Simulation summary

r2SCAN+rVV10 run on SnS-type monolayer Pb2SeTe with Pb and Se in the upper half and Pb and Te in the lower half, polar input structure, geometry optimized (remark: not checked against measurements) finished: cation effective charge over the full polar displacement = 4.7 e